Computed values

crystal	symmetry	theory	result
CaRhAsF	No. 129	r2SCAN meta-GGA	4d-projected electron count per Rh site in the occupied bands 8.2; barycentre of the filled part of the Rh 4d band referenced to the Fermi energy -3.57 eV; 4s-projected electron count per As site in the occupied bands 1.7; barycentre of the filled part of the As 4s band referenced to the Fermi energy -12.33 eV; 4p-projected electron count per As site in the occupied bands 3.8; barycentre of the filled part of the As 4p band referenced to the Fermi energy -4.44 eV
IrPd3Ge4	No. 6	r2SCAN meta-GGA	density of states at the Fermi level with spin-orbit coupling 0.24 per eV per atom
Li2La3In4	No. 12	r2SCAN meta-GGA	density of states at the Fermi energy 0.23 per eV per atom
Sc3SiC3	No. 63	r2SCAN meta-GGA	scandium 3d density of states at the Fermi energy per eV per scandium atom 0.28; silicon 3p density of states at the Fermi energy per eV per silicon atom 0.15; carbon 2p density of states at the Fermi energy per eV per carbon atom 0.20